Calculations on Ga4SbAs2P (space group P-42m) ((001) biaxial strain, ε = +1%) with DFT (PBE) yield a strain along the (001) plane normal of -0.851 %.

Calculations on CrBaO2 (space group P4/mmm) ((001) biaxial strain, ε = -2%) with DFT (PBE) yield a strain along the (001) plane normal of 1.907 %.

With r2SCAN meta-GGA, we obtain for Sc2YN3 (space group I4/mmm) ((001) biaxial strain, ε = +0.8%) a strain along the (001) plane normal of -0.395 %.

Calculations on Mg2SSe (space group P-4m2) (+3.6% biaxial strain in the (001) plane) with DFT (PBE) yield a strain along the (001) plane normal of -5.384 %.

With PBE+D3(BJ), we obtain for Pb9TiO11 (space group P4) (-1.5% biaxial strain in the (001) plane) a strain along the (001) plane normal of 4.055 %.

Calculations on BiSrBa (space group I4/mmm) ((001) biaxial strain, ε = +2%) with DFT (PBEsol) yield a strain along the (001) plane normal of -0.936 %.

With DFT-LDA, we obtain for Co2B (space group I4/mcm) (+1% biaxial strain in the (001) plane) a strain along the (001) plane normal of -1.054 %.

Calculations on Sn4RuMg (space group I4/mcm) ((001) biaxial strain, ε = -1.2%) with DFT (PBE) yield a strain along the (001) plane normal of 0.721 %.

With DFT (PBEsol), we obtain for PtRuMn6N2 (space group P4/mmm) ((001) biaxial strain, ε = -1.5%) (remark: doubtful) a strain along the (001) plane normal of -0.077 %.

Calculations on Cd4YPO4 (space group P4/mmm) ((001) biaxial strain, ε = +0.8%) with DFT (PBE) yield a strain along the (001) plane normal of -0.539 %.

Calculations on Ti2ZrPb3O9 (space group P4mm) ((001) biaxial strain, ε = +0.75%) with DFT (PBE) yield a strain along the (001) plane normal of -2.343 %.

Calculations on ThPt2Ge2 (space group P4/nmm) (+2% biaxial strain in the (001) plane) with r2SCAN meta-GGA yield a strain along the (001) plane normal of -2.323 %.

With DFT (PBEsol), we obtain for Al5As4Sb (space group I-4m2) ((001) biaxial strain, ε = +0.5%) a strain along the (001) plane normal of -0.518 %.

With DFT (PBEsol), we obtain for Li4CaN2 (space group I41/amd) (-1.2% biaxial strain in the (001) plane) a strain along the (001) plane normal of 0.591 %.

With DFT (PBE), we obtain for ZnO (space group P42/mnm) (-0.5% biaxial strain in the (001) plane) a strain along the (001) plane normal of 0.497 %.

Calculations on ZrNbPb2O6 (space group P4/mmm) ((001) biaxial strain, ε = +1%) with DFT (PBE) yield a strain along the (001) plane normal of -0.702 %.